First-principles data

## half-Heusler MgAuSn in F-43m
PET-OMAD-S (machine-learned potential) results
lowest Γ-point phonon frequency excluding acoustic modes (imaginary reported as negative): 132.2 cm-1

## CuInS in Cmme
LDA results
D_calc: 4.669 g/cc
mean nearest-neighbour distance: 2.306 Å
a-axis length: 5.696 Å
cell length b: 10.06 Å
c-axis length: 5.222 Å
mean distance d_avg of the 2 nearest atoms from the S site: 2.090 Å

## GeSi2O6 in C2, +1% biaxial strain in the (010) plane
PBE results
remark: doubtful
hole eff. mass (directional harmonic avg.): 3.560 mₑ

## Hf5CO4 in R-3m
PBEsol results
density of electronic states g(E) within roughly 0.2 eV on either side of the Fermi level: 0.367 states/eV per atom